Computed values

At the r²SCAN+rVV10 level, a neutral Li monovacancy (V_Li) in trigonal LiCr₂TiSe₆ (lithium chromium titanium selenide) (space group P3̄m1) (Li-rich) shows a defect formation energy of 2.41 eV.
At the r²SCAN+U level, a neutral O monovacancy (v_O) in orthorhombic SrV₃O₇ (strontium vanadium oxide) (space group Pnma) (8d (0.05, 0.55, 0.74), O-rich chemical potentials) shows a defect formation energy of 4.62 eV.